Crystal & Case & Method & Remark & Result \\
\hline
V_As near the In$_{0.5}$Ga$_{0.5}$As/InP(001) interface, with the In$_{0.5}$Ga$_{0.5}$As pseudomorphic & 9.6 Å into the In0.5Ga0.5As from interface 2, at a site bonded to 2 Ga + 2 In & TASK & one site in one model; one charge is only metastable; not converged with the cell's size; the same calculation in HSE06 missed its lab check & E$_t$ − E$_v$ (-1/-2), In$_{0.5}$Ga$_{0.5}$As 1.10 eV \\
oxygen vacancy (V_O) in the vicinity of the Al$_2$O$_3$/In$_{0.5}$Ga$_{0.5}$As(110) interface & 4.2 Å into the amorphous Al2O3 from interface 2, the lower (110) face of In0.5Ga0.5As against Al2O3, at a site bonded to 3 Al & TASK & one site in one model; a metastable level in HSE06; the same calculation in HSE06 missed its lab check & E$_t$ − E$_v$ (+1/0), In$_{0.5}$Ga$_{0.5}$As 0.16 eV \\